According to HSE06, a neutral Al-on-Ir antisite in IrAgCu2Al4 [P3m1] (32-atom cell, from the pure elements) (remark: doubtful: it includes the strain energy of another functional's geometry) has a defect formation energy of 3.59 eV.

At the r2SCAN level, potassium replacing strontium (K<sub>Sr</sub>) in Sr-Zn-Al compound SrZn<sub>2</sub>Al<sub>6</sub> [P4/mmm] (site fraction 1/4) (remark: doubtful: it includes the strain energy of another functional's geometry) shows a substitution energy of 1.50 eV.

According to SOGGA, Li2BaSiTe4 [I-42m] has a computed smallest direct gap of 0.662 eV.

At the MS-B86bl level, a (10-11)-oriented film of Ir-Rh-In compound IrRh<sub>2</sub>In<sub>4</sub> (~8 Å thick, indexed on the ordered crystal's axes, outermost In replaced by Pb) shows a density of states within about 0.2 eV of the Fermi level of 0.609 states/eV per atom.